DFT results

Sn3P2 [Pn-3m]; r²SCAN (remark: doubtful: the k-mesh, or the interpolation on it, may be too coarse); density of states within about 0.2 eV of the Fermi energy 0.298 states/eV per atom
Lu<sub>2</sub>O<sub>6</sub>ScY [R3], +0.5% biaxial strain parallel to (11-20); GGA-PBEsol; average volume per atom 14.1 A^3/atom
CuS<sub>4</sub>TlY<sub>2</sub> [Cmcm]; PET-MAD-S 1.6 (machine-learned potential); Hill shear modulus 32.60 GPa; E<sub>Hill</sub> 82.04 GPa
CN<sub>2</sub>Nb<sub>4</sub> [I4/mmm], +0.75% biaxial strain parallel to (001); r²SCAN; ε<sub>zz</sub> (z normal to the (001) plane) -0.377 %